CHCCC adsorbed on the Al-terminated θ-CuAl2(001) surface by optB88-vdW//rev-vdW-DF2 (remark: the same calculation in rev-vdW-DF2 missed its lab check) => formation energy ΔEf with respect to gaseous CH4 and H2 5.94 eV
Al(CH2CHCH2)(C2H5)2(ads) → Al(CH2CHCH2)(C2H5)(ads) + C2H5(ads) on mixed-terminated (Al/Co) CoAl(110) by RPBE//rev-vdW-DF2 (remark: this method puts whole depositions too far uphill; a bond is so stretched that an adsorbate may be little more than its pieces) => ΔEr (each adsorbed species calculated separately) -0.25 eV
hydroxylated m-ZrO2(-111), bridging OH coverage 4.5 nm⁻², reaction [C4H8O]H* + HfCl4 → [C4H8O]HfCl3* + HCl at a full inhibitor layer of butanal (bound by butanal + H* → C4H9O*; 3.0 per nm²), surface cell area 1.33 nm² by optB88-vdW//r²SCAN+rVV10 (remark: not checked against measurements; the separated products may be too high) => overall energy change of reaction from isolated reactants to isolated products -1.31 eV
amorphous phase of In-Ga-Zn-O with 2:1:1 cation stoichiometry, Ga atom (with a share of the trapped electrons; neighbours O at 1.82, 1.90 and 1.95 Å; nearest metal In at 2.71 Å; 1.67 Å from the defect) at an O vacancy (charge 0; the missing O was bonded to 1 In and 2 Ga; nearest metals In at 1.5 Å, Ga at 1.7 Å, Ga at 2.8 Å, Zn at 3.2 Å and Zn at 3.3 Å) by DFT-r2SCAN (remark: such values missed their lab check; a learned potential made the glass) => NQCC C_Q for Ga-71 -16.8 MHz, ηQ 0.72
slab model of the orthorhombic Pca21 HfO2 (100) surface (free-standing, 6 cation layers), polar axis: c, adsorbed H2O: 3 per face, cell area: 25 Å² by r²SCAN on r²SCAN+rVV10 geometries (remark: not checked against measurements) => energy with respect to the bulk monoclinic (P21/c) phase and isolated H2O at 0 K -80.1 meV per cation, E(parent bulk) − E(monoclinic P21/c bulk) 61.7 meV per cation
amorphous phase of In-Ga-Zn-O with 5:1:3 cation stoichiometry, O atom (of a hydroxyl; neighbours In at 2.21 Å (which has 6 O), In at 2.25 Å (5 O), In at 2.37 Å (6 O); H at 1.000 Å; 1.0 Å from the defect) at interstitial H (charge +1; as a hydroxyl; nearest metals Zn at 2.3 Å, In at 2.6 Å, In at 2.7 Å, In at 2.8 Å and In at 2.9 Å) by r²SCAN ΔSCF (remark: a learned potential made the glass; without the cell's charged background, about 0.2 eV higher per unit of positive charge) => EB(O 1s) − ⟨EB(O 1s, defect-free film)⟩ 0.88 eV
non-crystalline In-Ga oxide of metal composition In:Ga = 1:1, O atom (bonded to 1 In and 3 Ga at 1.88 to 2.27 Å), quenched structure 2, no defects by HSE06 on r²SCAN geometries (remark: such values missed their lab check; a learned potential made the glass) => NQCC C_Q for ¹⁷O -2.85 MHz
SiH2I2 adsorbed on the bare (110) facet of Mo, coverage 0.89 per nm², reacted: split into Si (on Mo), 2 × H (on Mo) and 2 × I (on Mo), 2 Si-H and 2 I-Si bonds opened by vdW-DF2 (remark: the same calculation in r2SCAN+rVV10 missed its lab check) => reaction energy for chemisorption from the gas, with reaction at the surface (negative = exothermic) -5.01 eV
an antiparallel bilayer of PtS2 on GaS sliding from AbbA BaC to AbbA CbA stacking, sites lettered from the bottom, anions in capitals, strained to a common lattice by r²SCAN+rVV10 (remark: not checked against measurements) => sliding barrier (out of AbbA CbA stacking) 16.15 meV per unit cell, sliding barrier per area (out of AbbA CbA stacking) 1.479 meV/Å², sliding barrier (out of AbbA BaC stacking) 14.98 meV per unit cell
α-cristobalite SiO2(101) with 2.4 OSiMe3 and 2.4 OH per nm², Cl atom (bonded to Al) of intact adsorbed AlMe2Cl, coverage 0.61 per nm² by r²SCAN ΔSCF on r²SCAN+rVV10 geometries (remark: not checked against measurements; one of several forms of this termination) => core-level Cl 2p3/2 binding-energy shift (relative to Cl bonded to Al in gaseous AlMe2Cl) -2.10 eV, initial-state part of the Cl 2p3/2 shift (relative to Cl bonded to Al in gaseous AlMe2Cl) -1.02 eV, final-state (screening) part of the Cl 2p3/2 shift (relative to Cl bonded to Al in gaseous AlMe2Cl) -1.08 eV
gas-phase electron-impact dissociative ionization e + HOI → IO⁺ + H + 2e by r²SCAN-D4//ωB97X-D3(BJ) (remark: not checked against measurements) => thermochemical reaction threshold ΔE(0 K) 13.51 eV
electron-attachment-induced fragmentation of vapor-phase ReO2Br into ReOBr⁻ and neutral O by r²SCAN-D4//ωB97X-D3(BJ) (remark: not checked against measurements) => thermochemical reaction threshold ΔE(0 K) 5.05 eV
the reaction SiCl2F2* → SiClF2* + Cl* on Si-terminated tetragonal WSi2(112) by harmonic transition-state theory on RPBE//rev-vdW-DF2 (remark: the saddle is mainly another motion than the bond's breaking; the reactant is unbound in this method, so this means little) => log10 k_fwd (s⁻¹) at 200 °C 5.1, log10 k_fwd (s⁻¹) at 300 °C 6.3, log10 k_fwd (s⁻¹) at 400 °C 7.2
rhombohedral AlLaO3, Na in an interstitial position, μi = μi(pure element) for every species by rev-vdW-DF2 with HSE06 band edges (remark: a lower state may be missing; not checked against measurements) => defect formation enthalpy with the Fermi energy at midgap 4.61 eV, q minimizing the formation energy E_f(q) at EF = Eg/2 above the VBM 1 e
gas-phase dissociative electron attachment e⁻ + Hdmamp → (CH3)2NCH2C(CH3)2⁻ + OH, parent molecule: 1-dimethylamino-2-methyl-2-propanol by PBE0-D3(BJ)//ωB97X-D3(BJ) (remark: not checked against measurements) => thermochemical reaction threshold ΔE(0 K) 3.82 eV
amorphous phase of In-Ga-Zn-O with 2:1:3 cation stoichiometry, In atom (bonded to 6 O; 2.54 Å from the defect) at interstitial H (charge -1; as a hydroxyl; nearest metals Ga at 2.4 Å, Zn at 2.5 Å, Zn at 2.5 Å, In at 2.5 Å and Zn at 2.6 Å) by DFT-r2SCAN (remark: such values missed their lab check, which had only other elements; a learned potential made the glass; it may ionize in a larger cell; metals trap two of the electrons, and in HSE06 such forms are almost never as stable as charge +1; includes a lasting rearrangement of the glass) => C_Q(¹¹⁵In) 167 MHz, ηQ 0.54